First-principles data

amorphous InGaZnO4 of low density (5.24 g/cm³), O atom (bonded to 3 In and 1 Ga at 1.89 to 2.29 Å), defect-free, quenched sample 6 / r2SCAN with semicore states (remark: such values missed their lab check; a learned potential made the glass) / C_Q(¹⁷O): 2.24 MHz
hydroxylated monoclinic ZrO2(-111), with 4.5 bridging OH per nm², intact adsorbed acetylacetone (enol), coverage 0.75 per nm² / r2SCAN on r2SCAN+rVV10 geometries (remark: at best metastable, as a reacted form is lower; a bond of the surface opens) / adsorption-induced vacuum level shift ΔE_vac (relative to the surface without adsorbate): -0.34 eV